Simulation summary

- wurtzite ZnO, (0001)-plane biaxial strain: +0.75%: DFT (r2SCAN) theoretical band gap 1.25 eV; vs observed: unstrained ZnO (P63mc): band gap = 3.4 eV (0 K)
- B2 TiRu in Pm-3m, +3% biaxial strain in the (110) plane: DFT (PBEsol) density of states within about 0.2 eV of the Fermi level 0.259 states/eV per atom, mean Fermi velocity 6.920 10⁵ m/s, Drude plasma energy (mean over directions) 4.705 eV, resistivity times mean free path, ρλ (mean over directions) 15.52 10⁻¹⁶ Ω m², energy relative to the unstrained cell 28.94 meV/atom, mean in-plane stress, positive in tension 10.45 GPa
- hexagonal diamond Sn: PW91 (remark: doubtful) density of states within about 0.2 eV of the Fermi level 0.037 states/eV per atom
- Sr2Sn in Pnma: PET-OMAD-S (machine-learned potential) shear modulus (Hill average) 15.00 GPa, Young's modulus (Hill average) 37.40 GPa, Poisson's ratio (Hill average) 0.247, longitudinal speed of sound in a polycrystal 3.163 km/s, transverse speed of sound in a polycrystal 1.834 km/s, elastic Debye temperature 182.7 K